Computed values

- pristine (0001) facet of β-phase Si3N4, Cl atom (bonded to Si of the surface; one of 3 alike) of reacted AlCl3 (split into Al (on N) and 3 × Cl (on Si)), coverage 0.67 × 10¹⁴ cm⁻²: r2SCAN ΔSCF on r2SCAN+rVV10 geometries (remark: not checked against measurements; the surface is metastable, as it has a lower form; other products may be lower) Cl 2p3/2 core-level shift with respect to Al-bound Cl in gaseous AlCl3 -1.32 eV, initial-state component of the Cl 2p3/2 binding energy shift with respect to Cl bound to Al in gaseous AlCl3 0.22 eV, final-state component ΔE_final of the Cl 2p3/2 shift from Cl bonded to Al in AlCl3 gas -1.54 eV
- bare (010) surface of NiSi (space group Pnma, b < a and b < c), Cl atom (bonded to Si of the surface) of reacted SiCl4 (split into Cl3Si (on Ni and Si) and Cl (on Si)), coverage 0.89 × 10¹⁴ cm⁻²: r2SCAN ΔSCF on r2SCAN+rVV10 geometries (remark: not checked against measurements; the thin slab distorts; the surface is metastable, as it has a lower form; other products may be lower) ΔE_B(Cl 2p3/2) relative to Si-bonded Cl in SiCl4 gas with the surface's pre-adsorption work function added -3.40 eV, Cl 2p3/2 XPS shift due to initial-state effects, relative to Si-bound Cl in SiCl4 vapor, after adding the work function of the surface without adsorbate -0.71 eV, final-state relaxation contribution to the Cl 2p3/2 chemical shift from chlorine bonded to silicon in the free SiCl4 molecule, vacuum-referenced by adding the adsorbate-free surface's work function -2.69 eV
- clean InP(110), Cl atom (in Cl3Hf; bonded to Hf; Cl-Hf 2.34 Å; one of 2 alike) of the adsorbed product of the step HfCl4 → HfCl3* + Cl*, coverage 0.68 × 10¹⁴ cm⁻²: r2SCAN ΔSCF on r2SCAN+rVV10 geometries (remark: not checked against measurements; the product may have lower forms) Cl 2p3/2 core-level shift with respect to Hf-bound Cl in gaseous HfCl4 -1.27 eV, initial-state component of the Cl 2p3/2 binding energy shift with respect to Cl bound to Hf in gaseous HfCl4 0.53 eV, final-state component ΔE_final of the Cl 2p3/2 shift from Cl bonded to Hf in HfCl4 gas -1.80 eV
- amorphous SiO2 with a surface Si-CH3 density of 4.1 nm⁻², Cl atom (bonded to Si of the surface) of reacted ZrCl4 (split into Cl3Zr (on O) and Cl (on Si)), coverage 0.69 × 10¹⁴ cm⁻²: HSE06 ΔSCF on r2SCAN+rVV10 geometries (remark: not checked against measurements; one small patch, and a learned potential made the glass; other products may be lower) Cl 2p3/2 core-level shift with respect to Zr-bound Cl in gaseous ZrCl4 -1.34 eV